Simulation summary

Crystal, Theory, Remark, "log10(k1/s⁻¹), forward step, T = 200 °C", "log10(k1/s⁻¹), forward step, T = 300 °C", "log10(k1/s⁻¹), forward step, T = 400 °C", lg(k_rev/s⁻¹) at 300 °C
conversion of adsorbed Hf(NH₃)F₄ to adsorbed Hf(NH₂)(HF)F₃ on the Hf/N-terminated HfN(100) surface, harmonic transition-state theory on optB88-vdW//rev-vdW-DF2, the same calculation in rev-vdW-DF2 missed its lab check on barriers, -3.5, -0.8, 1.2, 12.1